At the rev-vdW-DF2 level, H transfer to the surface (AlH(CH₃)₂* → Al(CH₃)₂* + H*) on the Al-terminated Al₃Ta(110) slab with a preadsorbed Cl layer of 8.6 atoms nm⁻² (1.4 nm² cell) (remark: the layer has a lower arrangement that the search missed; the surface itself rearranges; counts from the reactant's rearranged layer; may include a further rebuilding of the surface; the barrier may be too low, as DFT didn't follow the whole path) shows an Al-H bond length in the transition state (breaking bond) of 2.42 angstrom, an imaginary frequency of the transition state (magnitude, rigid slab) of 329 cm-1, a q_ads(TS), net Bader charge of -0.16 e and a zero-point vibrational energy correction to the forward reaction barrier of -0.05 eV.

At the rev-vdW-DF2 level, H abstraction from adsorbed AlH₂(N(CH₃)₂), giving AlH(N(CH₃)₂)* + H*, on Al-terminated Ni₂Al₃(101̄1) shows an Al-H bond length in the transition state (breaking bond) of 3.15 angstrom, an imaginary frequency of the transition state (magnitude, rigid slab) of 233 cm-1 and a zero-point vibrational energy correction to the forward reaction barrier of -0.06 eV.